Calculated properties

| formula | space group | method | incompressibility [GPa] |
|---|---|---|---|
| Ti2Rh2AsP | P-4m2 | DFT-PBEsol | 181 |
| hexagonal W2Mo5C7 | #187 | DFT-PBEsol | 384 |
| La4Fe2AlGaC2 | I4/mmm | DFT-PBEsol | 90 |
| BaCa3Au2O4Cl2 | Pm | DFT-PBEsol | 56 |
| Sc2GaAl2N5 | R-3m | DFT-PBEsol | 232 |
| cubic V6RhNi | #200 | DFT-PBEsol | 227 |
| cubic CrAsSe | #198 | MACE-MPA-0 (machine-learned potential) | 62 |
| Ta10CuPd | P-1 | PET-OMat-S (machine-learned potential) | 191 |
| AgSbF4 | P4/mmm | DFT-r2SCAN | 87 |
| rhombohedral Ti3CuAg2S8 | #166 | PET-MAD-S 1.6 (machine-learned potential) | 84 |
| RbK2PtO4 | I-4m2 | MACE-MPA-0 (machine-learned potential) | 30 |
| MoPd2Au2 | P-3m1 | EAM (force field) | 153 |